Calculated properties

According to r2SCAN meta-GGA, NiCuAl2 (No. 10) (ε_biax = -0.5% in the (001) plane) has a N(E) within ~0.2 eV of EF of 0.337 states/eV per atom and a mean Fermi speed of 7.149 10⁵ m/s.
At the GFN1-xTB (tight binding) level, Ga5P4As (No. 160) shows an atomic volume of 23 A^3/atom.
At the r2SCAN meta-GGA level, a freestanding sheet of Hf4ZrSe10 (ε_biax = +2.4% in plane) shows an electron affinity χ of 4.9 eV.
According to DFT (PBEsol), a sheet of MoReTe4 (remark: doubtful: it includes the strain energy of another functional's geometry) has a ΔEf of 0.0 eV per atom.
According to DFT (PBE), RbCaBr2I (No. 51) (uniaxial [001] strain of +2.4%) has a strain energy of 1.347 meV/atom and a uniaxial normal stress (compression negative) of 0.463 GPa.
At the DFT (PBE) level, HfSnO4 (P-4m2) (remark: doubtful: it includes the strain energy of another functional's geometry) shows a ΔEf of -2.5 eV per atom.
At the DFT (PBEsol) level, LiH (Fm-3m) (-2% biaxial strain in the (001) plane) shows an ε(0) of 14. As measured, unstrained LiH (Fm-3m) has a static permittivity of 12.9 (298 K, lithium-7 isotope).
At the DFT (PBEsol) level, TiSi2O6 (C2) (-0.5% biaxial strain in the (100) plane) shows a distance from titanium to the furthest atom in its first coordination sphere of 1.807 angstrom and a (100) out-of-plane strain of 0.129 %.